Computed values

## Y₂AlN₃ (yttrium aluminum nitride) (Immm, No. 71), +2.4% biaxial strain in the (010) plane, other dimensions held
r2SCAN results
E_strained − E_unstrained: 19.77 meV atom⁻¹
average in-plane stress (tensile positive): 9.556 GPa

## ordered NaIn₀.₅Al₀.₅Se₀.₅S₁.₅ (P1, No. 1)
PBEsol results
hole conductivity effective mass (directional harmonic mean): 0.689 mₑ
G_H: 9.99 GPa
Young's modulus (Voigt–Reuss–Hill average): 26.98 GPa
highest Γ-point phonon frequency of the simulation cell: 442.3 1/cm
enthalpy of mixing ΔH_mix from the I4̄ end members Na₂InAlSe₄ and Na₂InAlS₄: 0.792 meV atom⁻¹
polycrystalline Poisson's ratio ν (Hill average): 0.350

## Zr₃S₂Se₄ (P3̄m1, No. 164), +2% biaxial strain in the (0001) plane, other dimensions held
r²SCAN+rVV10 results
E_strained − E_unstrained: 9.026 meV atom⁻¹
average in-plane stress (tensile positive): 2.811 GPa

## Zr2PdSb3 (P-4m2)
r2SCAN results
V/N: 22.5 Å^3/atom

## Ga₃Al₂Bi₃Sb₂ (gallium aluminum bismuth antimonide) (C2, No. 5), +1.6% biaxial strain in the (001) plane
sX-LDA results
computed band gap E_g: 0.00 eV

## HfTiOS (P3̄m1, No. 164)
r2SCAN results
electronic DOS in a window of about ±0.2 eV centered on the Fermi energy: 0.558 states/eV per atom

## AuGeP (P3m1)
PBEsol results
bulk modulus K: 111 GPa

## Mn3PtC (P-4m2)
MS-B86bl results
E_form: -0.29 eV per atom